Calculated properties

According to r²SCAN on HSE06 geometries, a lithium interstitial defect adjacent to silicon incorporated on the hafnium sublattice in monoclinic HfO2 (charge 0, spin 1/2, about C1 symmetry, nucleus: O with 1 Li at 1.90 Å and 3 Hf at 2.12 to 2.21 Å, 2.73 Å from the atom with the most spin) (remark: this charge is never the stable one; in a test radical the isotropic part was over 25% off the all-electron value) has an isotropic hyperfine parameter a for ¹⁷O of -22.6 MHz and a ¹⁷O anisotropic HFCC A_aniso (A∥ = A_iso + 2A_aniso) of -4.47 MHz.